First-principles data

Within rev-vdW-DF2, Li2RhGa [#216] (+1.2% (001) biaxial strain) (remark: without LO-TO splitting) is found to have a highest-frequency Γ mode without LO–TO splitting of 432 cm^-1.

MoCoGaC [#186] was studied in HSE06 (remark: without LO-TO splitting), where its highest-frequency Γ mode without LO–TO splitting equals 639 cm^-1.

Within PET-OMat-S (machine-learned potential), TaMn2Ga [#123] (remark: without LO-TO splitting) is found to have a highest-frequency Γ mode without LO–TO splitting of 280 cm^-1.

Hf7Mn2 [#12] was studied in PET-OMat-S (machine-learned potential) (remark: without LO-TO splitting), where its highest-frequency Γ mode without LO–TO splitting equals 220 cm^-1.

Within MACE-MPA-0 (machine-learned potential), Pb7Se3Te4 [#166] (R-3m ordered phase, 43% dissimilar pairs) (remark: without LO-TO splitting) is found to have a highest-frequency Γ mode without LO–TO splitting of 167 cm^-1.

Within PET-OMAD-S+D3(BJ) (machine-learned potential), Cu2SnS2Se [#36] (remark: without LO-TO splitting) is found to have a highest-frequency Γ mode without LO–TO splitting of 352 cm^-1.

Within PBEsol, InAlPAs [#25] (+3% [001] uniaxial strain) (remark: without LO-TO splitting) is found to have a highest-frequency Γ mode without LO–TO splitting of 392 cm^-1.

Within PET-OMat-S (machine-learned potential), VCo5Ga6 [#71] (remark: without LO-TO splitting) is found to have a highest-frequency Γ mode without LO–TO splitting of 288 cm^-1.

Cd7ZnS6Se2 [#156] was studied in Stillinger-Weber (force field) (remark: without LO-TO splitting), where its highest-frequency Γ mode without LO–TO splitting equals 421 cm^-1.

Ca2HgC3N6 [C2/m] was studied in PET-OMAD-S (machine-learned potential) (remark: without LO-TO splitting), where its highest-frequency Γ mode without LO–TO splitting equals 2021 cm^-1.

Within PBEsol, Ti4HfSiN2 [#187] (remark: without LO-TO splitting) is found to have a highest-frequency Γ mode without LO–TO splitting of 593 cm^-1.

C4H8N10S8 [P-1] was studied in rVV10 (remark: without LO-TO splitting), where its highest-frequency Γ mode without LO–TO splitting equals 3235 cm^-1.